At the HSE06 level, AsB₄N₂P (space group R3m, #160) (uniaxial [112̄0] strain of +0.8%) shows an average volume per atom of 9.2 Å^3/atom.